α-quartz SiO2(0001) with a surface F density of 9.7 nm⁻², etch step (*O)SiF3 + HF(g) + HF(g) → *OH + HF(g) + SiF4(g) (HF breaking the last Si-O back bond, with a second HF as the proton's relay; once the site has reacted with 1 HF), simulation box with 1.44 nm² in-plane area / rev-vdW-DF2//r²SCAN+rVV10 (remark: not checked against measurements; a lower adsorbed state, with the proton already passed, may exist) / ΔE_ads of the co-adsorbed reactant pair (negative if favorable) -0.55 eV
Si(111), with one H on each top Si atom, etch step (*Si)3SiH + H2O(g) + H2O(g) → (*Si)2SiH(OH) + *SiH + H2O(g) (H2O breaking the Si-Si back bond, with a second H2O as the proton's relay), 1.15 nm² cell / ωB97M-V//r²SCAN+rVV10 (remark: not checked against measurements) / pre-reaction coadsorption energy of both molecules, negative when bound -0.48 eV / reaction energy from the separated reactants to the separated products 0.06 eV / ΔE from separated reactants to adsorbed products, prior to desorption -0.30 eV / desorption energy of the gaseous reaction product 0.36 eV
β-Si3N4(0001) with 6.0 NH2 and 6.0 NH per nm², etch step (*N)2(*NH)Si(OH) + HF(g) + H2O(g) → (*N)2SiF(OH)···*NH2 + H2O(g) (HF adding across the Si-N back bond (to *NH), with H2O as the proton's relay), 1.50 nm² cell / HSE06-D3(BJ)//r²SCAN+rVV10 with a ωB97M-V cluster correction (remark: not checked against measurements) / ΔE_ads of the co-adsorbed reactant pair (negative if favorable) -1.17 eV / reaction energy from separated reactants to separated products 0.70 eV / reaction energy before product desorption (relative to isolated reactants) 0.03 eV